First-principles data

* orthorhombic Ag₃Cu₃Sn₂ intermetallic [Pmm2], at 10 GPa: PBE density of states N(E) averaged over approximately E_F ± 0.2 eV 0.256 states/eV per atom
* rhombohedral PbSnPBi [R3m]: PBE density of states N(E) averaged over approximately E_F ± 0.2 eV 0.415 states/eV per atom, mean magnitude of the group velocity on the Fermi surface 6.978 10⁵ m/s